First-principles data

Task: estimate the Stillinger-Weber (force field) result for ordered Cd$_{0.2}$Hg$_{0.4}$Zn$_{0.4}$Se (R3m) (+3.6% isotropic strain within the (0001) plane).
Answer: total energy per atom referenced to zero strain 22.35 meV per atom and average in-plane stress (tensile positive) 3.760 GPa

Task: estimate the MS-B86bl result for RuBa$_{2}$H$_{6}$ (Fm$\bar{3}$m).
Answer: volume 15 Å³ per atom